Simulation summary

Task: estimate the r²SCAN result for Sc6Ir7Ga16 [Fm-3m].
Answer: ρ_calc 9.63 g/cm^3, decomposition energy ΔE_d (compound minus competing phases) 58 meV atom⁻¹, cohesive energy 4.82 eV/atom and N(E_F) 0.52 per eV per atom

Task: estimate the r²SCAN result for SrZn2N2 [P-3m1].
Answer: formation enthalpy -0.43 eV/atom

Q: What does r²SCAN give for the Cr2B3 (131) surface [Cmcm]?
A: The E_vac − E_F is 4.96 eV.

Q: What does r²SCAN give for ScTi2N3 [P-3m1] (spin-orbit: if heavy)?
A: The line resistivity at 8 nm linewidth and 300 K (square cross-section, r2SCAN with any spin-orbit coupling correction) is 34.9 uOhm cm.